Q: What does OFR2 give for Ru5Pt (space group P-6m2)?
A: The formation energy per atom is 0.01 eV atom⁻¹.

Q: What does HSE12s give for Lu3Pd6AgAu2 (space group C2/m)?
A: The calculated bandgap energy is 0.00 eV.